Simulation summary

When trigonal Cd6SSeTe4 in P3m1 is calculated with DFT-r2SCAN, the lowest optical phonon at the zone centre (negative if imaginary) is 19.04 cm⁻¹, the mean lattice thermal conductivity at 300 K is 3.403 W/(m K), the lattice thermal conductivity across the c axis at 300 K is 3.729 W/(m K) and the mean lattice thermal conductivity at 300 K with a single isotope of each element is 3.439 W/(m K).
We ran PET-OMAD-S (machine-learned potential) on cubic CuAg3 in Pm-3m and found that its lowest optical phonon at the zone centre (negative if imaginary) is 114.8 cm⁻¹.
When tetragonal NaAgS in P4/nmm is calculated with PET-OMAD-S (machine-learned potential), the lowest optical phonon at the zone centre (negative if imaginary) is 46.00 cm⁻¹.
We ran DFT-HSE06 on tetragonal ScTiO in P4/nmm and found that its density of states within about 0.2 eV of the Fermi level is 0.522 states/eV per atom, its shear modulus (Hill average) is 84.04 GPa, its Young's modulus (Hill average) is 214.7 GPa, its elastic constant C11 is 267.5 GPa, its elastic constant C12 is 82.11 GPa and its elastic constant C13 is 135.4 GPa.
When triclinic LiAgMgSiSe3Te in P1 is calculated with r2SCAN+SOC, the formation energy is -0.8 eV/atom.
We ran HISS on orthorhombic NbRu2Mo3 in Amm2 and found that its density of states within about 0.2 eV of the Fermi level is 0.534 states/eV per atom.
When rhombohedral Cd2Zn5Se7 in R3m is calculated with PET-MAD-S 1.6 (machine-learned potential), the bulk modulus is 56 GPa.
We ran WC on rhombohedral ordered Mg0.25Hg0.5Zn0.25Te in R3m and found that its volume is 33 Å³/atom.
When cubic TiRuCoGa in F-43m (at 8 GPa) is calculated with DFT-HSE06, the lowest optical phonon at the zone centre (negative if imaginary) is 246.7 cm⁻¹.
We ran GFN1-xTB (tight binding) on cubic Be3ZnSe4 in P-43m (at 10 GPa) and found that its lowest optical phonon at the zone centre (negative if imaginary) is 110.3 cm⁻¹.
We ran DFT-HSE06 on tetragonal ordered In0.5Ga0.5BN2 in I-42m (+1.6% biaxial strain in the (110) plane) and found that its theoretical smallest direct gap is 2.974 eV.
We ran Stillinger-Weber (force field) on rhombohedral ordered Cd0.75Zn0.25S0.75Se0.25 in R3m and found that its elastic constant C44 is 36.62 GPa, its Poisson's ratio (Hill average) is 0.253, its longitudinal speed of sound in a polycrystal is 4.845 km/s, its transverse speed of sound in a polycrystal is 2.787 km/s and its elastic Debye temperature is 318.4 K.
When orthorhombic ordered Ta2W0.5Mo0.5Ag in Amm2 is calculated with DFT-PBEsol, the elastic Debye temperature is 257.9 K.
When MgTa2O6 in P42/mnm (+1.5% biaxial strain in the (001) plane) is calculated with PET-OMat-S+D3(BJ) (machine-learned potential), the energy relative to the unstrained cell is 5.307 meV/atom and the mean in-plane stress, positive in tension is 4.819 GPa.
We ran DFT-r2SCAN on YCuZnAl2 in I4mm and found that its density of states within about 0.2 eV of the Fermi level is 0.347 states/eV per atom, its Drude plasma energy (mean over directions) is 5.886 eV, its Drude plasma energy (in the basal plane) is 5.951 eV, its Drude plasma energy (along c) is 5.752 eV, its resistivity times mean free path, ρλ (mean over directions) is 12.13 10⁻¹⁶ Ω m² and its resistivity times mean free path, ρλ (in the basal plane) is 11.93 10⁻¹⁶ Ω m².
We ran optB88-vdW on rhombohedral RbIF6 in R-3m (remark: doubtful) and found that its electron effective mass is 3.43 m_e.
When orthorhombic NbW2TiC4 in Cmm2 is calculated with r2SCAN+SOC, the density of states within about 0.2 eV of the Fermi level is 0.635 states/eV per atom.
When tetragonal ordered HgSi0.5Ge0.5P2 in I-4 is calculated with OFR2, the formation energy is 0.0 eV/atom.
When AgSn2 in I4/mcm is calculated with DFT (LDA), the volume is 22 Å³/atom.
When tetragonal In6PAs5 in P-4m2 is calculated with DFT (LDA), the theoretical band gap is 0.0 eV.
We ran TASK on HfSiC2 in Pmc21 and found that its hole mass (harmonic mean over directions) is 0.406 m_e.
When tetragonal IrPtNi2Si2 in P4mm is calculated with DFT-r2SCAN (remark: without LO-TO splitting), the highest zone-center phonon is 455 cm-1.
We ran HISS+SOC on monoclinic ScBiO3 in Cc (+1.5% biaxial strain in the (100) plane) and found that its theoretical smallest direct gap is 4.226 eV.
We ran MS-PBEl on cubic BaSn3Te4 in Pm-3m (remark: doubtful: the gap is so narrow that the bands may be inverted) and found that its electron effective mass is 0.10 m_e.
We ran HSE06+D3(BJ) on trigonal HfSnS2Te2 in P3m1 (+3% uniaxial strain along [11-20]) and found that its volume is 26 Å³/atom.
We ran DFT-PBEsol on orthorhombic CrFePt2Pd2Cu2 in C222 (remark: not the ground state) and found that its energy of mixing from FePtPdCu and CrPtPdCu in the I-4m2 structure is 7.308 meV/atom, its Poisson's ratio (Hill average) is 0.318, its longitudinal speed of sound in a polycrystal is 4.956 km/s, its transverse speed of sound in a polycrystal is 2.559 km/s and its elastic Debye temperature is 359.8 K.
We ran SCAN on rhombohedral Ba2MgRh in R3m and found that its density of states within about 0.2 eV of the Fermi level is 0.875 states/eV per atom and its mean Fermi velocity is 3.067 10⁵ m/s.
When orthorhombic TiPTe in Immm is calculated with DFT-HSE06, the formation energy is -0.8 eV/atom.
When monoclinic La2C2N4ClF in Pm is calculated with DFT-r2SCAN, the formation energy is -1.7 eV/atom.
When hexagonal NiCu2Sn2 in P-6m2 (on the lattice of PdCu2Sn2) is calculated with DFT-r2SCAN (remark: without LO-TO splitting), the highest zone-center phonon is 194 cm-1.
When trigonal ScInAlN3 in P3m1 is calculated with RS-DDH, the theoretical smallest direct gap is 3.299 eV.
When monoclinic Ni4Au in C2/m is calculated with DFT-HSE06, the density of states within about 0.2 eV of the Fermi level is 0.316 states/eV per atom, the spin polarisation near the Fermi level is -29.03 % and the largest spin moment on one atom is 1.145 μB.